melt-quenched amorphous InGaZnO4 (quench rate 270 K/ps), H atom (neighbours Zn at 1.68 Å (which has 4 O), Zn at 1.70 Å (4 O); nearest O at 2.40 and 2.42 Å) at interstitial H (charge 0; as H on metal; nearest metals Zn at 1.7 Å, Zn at 1.7 Å, Zn at 2.6 Å, Zn at 2.7 Å and Zn at 3.0 Å)
functional: HSE06 on r²SCAN geometries
remark: a learned potential made the glass; this form is never the stable one in HSE06
A_iso(¹H): 637 MHz
weakest principal hyperfine coupling to the hydrogen-1 nucleus: 636 MHz
¹H HFCC (intermediate-magnitude principal component): 636 MHz
¹H A-tensor principal value (largest by absolute value): 638 MHz